Simulation summary

## La2EuCaMg2 [I4/mmm]
PBEsol results
lowest optical phonon at the zone centre (negative if imaginary): 49.65 cm⁻¹

## In4Al2As3Sb3 [P3m1], in the unit cell of In4Al2P3Sb3
r2SCAN results
lowest optical phonon at the zone centre (negative if imaginary): 24.92 cm⁻¹

## CdHgSe2 [P4/mmm]
BEEF-vdW results
lowest optical phonon at the zone centre (negative if imaginary): 37.06 cm⁻¹

## RbLi2PBr6 [R-3]
PBEsol results
lowest optical phonon at the zone centre (negative if imaginary): 41.86 cm⁻¹
mean electronic relative permittivity: 3.681
long-wavelength refractive index (mean over directions): 1.919
birefringence (extraordinary less ordinary index): -0.293

## Sn4SiGe5 [Imm2]
r2SCAN results
lowest optical phonon at the zone centre (negative if imaginary): 40.33 cm⁻¹

## In4NAs2P [P3m1]
PBEsol results
lowest optical phonon at the zone centre (negative if imaginary): 31.92 cm⁻¹

## Mn2Ge [P63/mmc], (0001) plane strained biaxially by +0.5%
SevenNet-0 (machine-learned potential) results
lowest optical phonon at the zone centre (negative if imaginary): -101.7 cm⁻¹

## LaAg2Si2 [I4/mmm]
PBEsol results
lowest optical phonon at the zone centre (negative if imaginary): 100.1 cm⁻¹

## NaInRuH6 [P312]
PBEsol results
lowest optical phonon at the zone centre (negative if imaginary): 102.7 cm⁻¹

## RbAgH2I4 [I222]
HISS results
lowest optical phonon at the zone centre (negative if imaginary): -362.7 cm⁻¹

## MnCo2Sn3 [Cmmm], +1% biaxial strain in the (100) plane
r2SCAN results
remark: doubtful: the cells may be in different spin or electronic states, so their differences needn't come from the stated change
lowest optical phonon at the zone centre (negative if imaginary): 89.25 cm⁻¹

## V4CN3 [P2/m]
MACE-MPA-0 (machine-learned potential) results
lowest optical phonon at the zone centre (negative if imaginary): 127.8 cm⁻¹

## Al3AsSb2 [Imm2]
PBEsol results
lowest optical phonon at the zone centre (negative if imaginary): 62.33 cm⁻¹

## Rb2TlI3 [Immm], (001) plane strained biaxially by +0.75%
PBEsol results
lowest optical phonon at the zone centre (negative if imaginary): 18.57 cm⁻¹

## NaAlSiSe4 [I-4], in the unit cell of AgAlSiSe4
r2SCAN results
lowest optical phonon at the zone centre (negative if imaginary): 60.31 cm⁻¹

## Ga4AlAs3Sb2 [R3m], (10-10) plane strained biaxially by -1.2%
PET-OMAD-S+D3(BJ) (machine-learned potential) results
lowest optical phonon at the zone centre (negative if imaginary): 30.94 cm⁻¹

## AgInSiSe4 [I-4]
PBEsol results
lowest optical phonon at the zone centre (negative if imaginary): 47.23 cm⁻¹

## Au2Ga2Se3S [Pm]
rVV10 results
lowest optical phonon at the zone centre (negative if imaginary): 40.43 cm⁻¹

## Ca2SnTe3 [Immm]
LDA results
lowest optical phonon at the zone centre (negative if imaginary): 51.87 cm⁻¹

## Li2GeSe3 [Imm2], (001) plane strained biaxially by -1%
HSE06 results
lowest optical phonon at the zone centre (negative if imaginary): 51.02 cm⁻¹

## AlGa2NAs2 [Imm2]
PBEsol results
lowest optical phonon at the zone centre (negative if imaginary): 63.24 cm⁻¹

## Ga3B4P7 [I-4m2]
PBEsol results
lowest optical phonon at the zone centre (negative if imaginary): 80.63 cm⁻¹

## ScZr2Si [I-4m2], in the unit cell of ScZr2Al
r2SCAN results
lowest optical phonon at the zone centre (negative if imaginary): 115.5 cm⁻¹

## Cs2NaTaSe4 [I-42m]
PBEsol results
lowest optical phonon at the zone centre (negative if imaginary): 32.23 cm⁻¹
mean electronic relative permittivity: 4.469
long-wavelength refractive index (mean over directions): 2.114
birefringence (extraordinary less ordinary index): -0.031